YNiSn$_3$ in I4mm by DFT-r2SCAN → N(E$_F$) with SOC 0.40 per eV per atom
Zr$_6$PdN in P-1 by DFT-r2SCAN → DOS at E$_F$ 0.86 per eV per atom
CuAgAu in P21/m by DFT-r2SCAN → reflectance at 450 nm 55 %, reflectance at 550 nm 65 %, reflectance at 633 nm 77 %, reflectance at 650 nm 79 %
defect chalcopyrite magnesium gallium selenide by r2SCAN+rVV10 → K/G 1.88, longitudinal wave velocity 3.90 km/s, S-wave velocity V$_S$ 2.18 km/s, mean sound velocity v$_m$ 2.43 km/s, Θ$_D$ 247 K, lower limit of lattice thermal conductivity 0.54 W m⁻¹ K⁻¹
Ti$_4$WCo$_3$ in P4/mmm by DFT-r2SCAN → ħω_p (intraband, unscreened) 4.16 eV, minimum unscreened plasma energy over polarizations 3.16 eV, lowest bulk plasmon energy 14.91 eV, solar absorptivity of the opaque material 43 %, luminous transmittance of a 10 nm thick film 19 %, width of the hyperbolic region 0.00 eV
monoclinic RhBi$_2$ by DFT-r2SCAN → ħω_p (intraband, unscreened) 2.14 eV, minimum unscreened plasma energy over polarizations 1.40 eV, lowest bulk plasmon energy 15.10 eV, solar absorptivity of the opaque material 43 %, luminous transmittance of a 10 nm thick film 14 %, width of the hyperbolic region 0.00 eV
LiTlAg2Br6 in R3 by r2SCAN+rVV10 → average volume per atom 26.8 Å3/atom
Yb2YSbO6 in P21/c by DFT-r2SCAN → average volume per atom 13.3 Å3/atom
FeTaO4 in P2/c by r2SCAN+U → density of states effective mass for electrons 16 m_e, N$_c$ at room temperature 1.6e+21 per cm³, splitting between the lowest CB and the next like-spin CB 0.00 eV, effective hole mass 2.3 m_e, hole DOS effective mass 4.2 m_e, N$_v$ at room temperature 2.1e+20 per cm³
C$_2$H$_7$CuNO$_6$P$_2$ in P2$_1$/c by r2SCAN+rVV10 → 2p-projected electron count per C site in the occupied bands 3.2, band center ε_2p − E$_{VBM}$ of occupied C states -5.35 eV, 3p-projected electron count per P site in the occupied bands 1.3, band center ε_3p − E$_{VBM}$ of occupied P states -6.03 eV, 2p-projected electron count per O site in the occupied bands 5.0, band center ε_2p − E$_{VBM}$ of occupied O states -3.84 eV
Pu$_6$VO$_{12}$ in R-3 by DFT-r2SCAN → theoretical fundamental gap including spin–orbit effects 0.00 eV
KNaPuF6 in P-31c by DFT-r2SCAN → density of states effective mass for electrons 25 m_e, N$_c$ at room temperature 3.2e+21 per cm³, splitting between the lowest CB and the next like-spin CB 0.00 eV, absolute energy difference between the majority- and minority-spin conduction band edges 0.96 eV, hole DOS effective mass 23 m_e, N$_v$ at room temperature 2.7e+21 per cm³
tetragonal cesium bifluoride by DFT-r2SCAN → in-plane (ab) hole effective mass 5.1 m_e, c-axis hole effective mass 5.4 m_e
C9H12INO3 in P21 by r2SCAN+rVV10 → E$_{hull}$ 173 meV atom⁻¹, cohesive energy 4.65 eV/atom, ρ 1.97 g/cc, energy of formation including the spin-orbit interaction -0.335 eV/atom
RbPa(PO$_4$)$_2$ in P-3 by DFT-r2SCAN → formation energy -2.87 eV/atom
ordered Hf$_{0.5}$Zr$_{0.5}$Pd$_2$Zn in P4/mmm by DFT-r2SCAN → wavelength at the reflectance minimum 580 nm, reflectance R(λ$_{dip}$) 33 %